Computed values

## Zr4CuZn (P4/mmm)
PBEsol results
bulk modulus: 113 GPa

## Ce3CrN (Pm-3m)
PBEsol results
magnetic moment: 0.41 μB/atom

## ordered Cs0.25K0.5Li0.25Cl (Cmmm)
HSE06 results
remark: doubtful: the cell and its end members may not have kept one structure
energy of mixing from CsK3Cl4 and CsLi3Cl4 in the Cmmm structure: -1.476 meV/atom

## ordered Ga0.2In0.8As0.6Sb0.4 (R3m)
optB88-vdW results
remark: doubtful: it includes the strain energy of another functional's geometry
formation energy: -0.15 eV/atom

## WPtCd (P4/nmm)
HISS results
density of states within about 0.2 eV of the Fermi level: 0.325 states/eV per atom

## D022 MoNi3 (I4/mmm)
vdW-DF2 results
density of states within about 0.2 eV of the Fermi level: 0.888 states/eV per atom
mean Fermi velocity: 2.765 10⁵ m/s

## ordered Sc0.2In0.8N (I-4m2)
SCAN results
electron effective mass: 0.10 m_e

## V2Pd8NiRu (C2/m), +2.4% uniaxial strain along [010]
HSE06 results
density of states within about 0.4 eV of the Fermi level: 0.696 states/eV per atom
energy relative to the unstrained cell: 3.505 meV/atom
uniaxial stress, positive in tension: 3.079 GPa

## LiScAuTl (F-43m)
mBJ results
remark: doubtful: the gap is so narrow that the bands may be inverted
electron effective mass: 0.68 m_e

## Sr2ScBiO6 (R-3)
N12 results
mean electronic relative permittivity: 4.735
long-wavelength refractive index (mean over directions): 2.176
birefringence (extraordinary less ordinary index): -0.019

## La2Rh3Ge (R-3m)
rSCAN results
calculated band gap: 0.00 eV

## TaMoPt2Al4 (Pmmm)
r²SCAN results
density of states within about 0.2 eV of the Fermi level: 0.534 states/eV per atom

## sinoite (disilicon dinitride oxide)
r²SCAN+D3(BJ) results
remark: doubtful: it includes the strain energy of another functional's geometry
formation energy: -1.87 eV/atom
observed: formation enthalpy = -925 kJ/mol (sinoite, 298.15 K)

## ordered AlP0.5Sb0.5 (P-4m2), ε_biax = -2% in the (110) plane
optPBE-vdW results
volume: 24.8 Å³/atom

## zinc-blende cadmium(II) sulfide, ε_biax = +2% in the (111) plane
DD-PBE0 results
calculated smallest direct gap: 1.929 eV
observed: unstrained CdS (sphalerite, F-43m): band gap = 2.42 eV (298 K)

## NiSbTe (P3m1)
optB88-vdW results
density of states within about 0.2 eV of the Fermi level: 0.449 states/eV per atom
mean Fermi velocity: 6.949 10⁵ m/s